## ZnBeS2 [P-4m2], P(S), sublattice concentration 1/16
r2SCAN+D3(BJ)-ATM results
net spin moment of the cell: 1 μB
largest spin moment on one atom: 0.288 μB

## AlInCaS4 [Cmcm], Ca(In)^×, periodic cell with 28 atoms
DD-RSH-CAM results
remark: doubtful
net spin moment of the cell: 0.000 μB
largest spin moment on one atom: 0.235 μB

## Na3CrH6 [R-3], Mn substituting for Cr, 1 in 7
DFT (PBEsol) results
net spin moment of the cell: 20 μB
largest spin moment on one atom: 2.184 μB

## Ga8Te4Se3S [P1], Pb(Ga) (site 3 of 8), sublattice concentration 1/16
PBEsol+D3 results
remark: doubtful: the moment doesn't fit the electron count, so bands are partly filled on this k-mesh
net spin moment of the cell: 0.575 μB
largest spin moment on one atom: 0.077 μB

## Cd5ZnS5Te [P3m1], Tl substituting for Cd (site 3 of 5), 1 in 20
DFT (PBEsol) results
remark: doubtful: the moment doesn't fit the electron count, so bands are partly filled on this k-mesh
net spin moment of the cell: 0.774 μB
largest spin moment on one atom: 0.138 μB

## rock-salt calcium oxide, Re(Ca), sublattice concentration 1/16
rev-vdW-DF2 results
net spin moment of the cell: 1 μB
largest spin moment on one atom: 0.835 μB

## TlC4O2F2 [P-1], P(O) (site 2 of 2), x_P = 12.5%
DFT (PBEsol) results
net spin moment of the cell: 1 μB
largest spin moment on one atom: 0.197 μB

## 8H-zinc sulfide, Ir(Zn) (site 4 of 4), sublattice concentration 1/24
DFT (PBEsol) results
remark: doubtful: the moment doesn't fit the electron count, so bands are partly filled on this k-mesh
net spin moment of the cell: 2.75 μB
largest spin moment on one atom: 1.218 μB

## Sn2Si5 [C2/m], Bi(Si) (site 2 of 5), sublattice concentration 1/30
DFT (PBEsol) results
remark: doubtful
net spin moment of the cell: 0.239 μB
largest spin moment on one atom: 0.021 μB

## KICl2 (potassium dichloroiodate) [R-3m], Te(I), sublattice concentration 1/7
r2SCAN+D3(BJ)-ATM results
net spin moment of the cell: 1 μB
largest spin moment on one atom: 0.462 μB

## alpha-silicon nitride [P31c], Mn(Si) (site 1 of 2), sublattice concentration 1/24
DFT (PBEsol) results
net spin moment of the cell: 3 μB
largest spin moment on one atom: 2.328 μB

## Na2AcYS4 [P2/m], P substituting for S (next to 2 Ac, 3 Na and 1 Y), 1 in 16
DFT (PBEsol) results
net spin moment of the cell: 1 μB